Simulation summary

According to PET-MAD-S 1.6 (machine-learned potential), titanium niobium molybdenum nitride (TiNb2MoN4) (P3m1) ((11-20)-plane biaxial strain: +0.5%) has an energy difference ΔE with respect to the unstrained lattice of 0.909 meV per atom and a ⟨σ∥⟩ (tension positive) of 2.796 GPa.
According to PBEsol, In2BSb3 (P-3m1) ((11-20)-plane biaxial strain: -1%) (remark: doubtful) has an energy difference ΔE with respect to the unstrained lattice of 1.389 meV per atom.